Simulation summary

Task: estimate the harmonic transition-state theory on rev-vdW-DF2 result for N–O bond cleavage in NO* to form N* and O* on Ni-terminated δ-Ni2Si(100) (axis convention b < a < c) (remark: this method missed its lab check on barriers).
Answer: log10(kf/s⁻¹) at 200 °C 1.5, log10(kf/s⁻¹) at 300 °C 3.3, log10(kf/s⁻¹) at 400 °C 4.6 and base-10 logarithm of the per-site reverse rate constant in s⁻¹ at 300 °C and unit coverages -7.9

Task: estimate the harmonic transition-state theory on r2SCAN+rVV10//rev-vdW-DF2 result for the elementary step Ru(C2H5)(CO)2* + * → Ru(C2H5)(CO)* + CO* on Ru(10-15) (remark: the same calculation in rev-vdW-DF2 missed its lab check on barriers).
Answer: log10(kf/s⁻¹) at 200 °C 12.0, log10(kf/s⁻¹) at 300 °C 12.2, log10(kf/s⁻¹) at 400 °C 12.3 and base-10 logarithm of the per-site reverse rate constant in s⁻¹ at 300 °C and unit coverages 10.2